KLiSiF6 (P-31c) by r²SCAN+rVV10 → ρ_calc 2.62 g/cm³, energy relative to the most stable decomposition products 20 meV per atom, E_coh 4.83 eV atom⁻¹
β-TaON (P2_1/c, #14) by r²SCAN, of the electrons alone, at long wavelengths → refractive index (RI) 2.811, birefringence 0.281
LaIrGe3 (I4mm, #107) by r2SCAN → lowest principal value of ρe-ph at room temperature from the r2SCAN functional 20.88 μΩ cm, r2SCAN electrical resistivity anisotropy ratio (max/min) 1.4, Ziman resistivity ρe-ph at T = 77 K (r²SCAN) 4.29 μΩ cm, r2SCAN phonon-limited TCR at room temperature 0.36 % per K, Drude scattering time τ at room temperature 13.1 fs, plasma energy ħω_p (r2SCAN) 3.80 eV
K3Tl2Cl5 (P4/mmm) by r²SCAN+rVV10 → net magnetization 0.0 μB per atom
TaO(AsO4) (P4/n, #85) by r2SCAN → ΔEf -2.2 eV atom⁻¹
Li2CrO2F (P-3m1) by r²SCAN+U → ρ_calc 3.80 g/cm³, energy relative to the most stable decomposition products 2 meV per atom
LiAgBr2 (R-3m, #166) by r²SCAN+rVV10 → ΔEf -1.1 eV atom⁻¹
CsRb(N3)Br (P4/nmm, #129) by r2SCAN → ρ_calc 3.53 g/cm³, energy relative to the most stable decomposition products 16 meV per atom, E_coh 3.64 eV atom⁻¹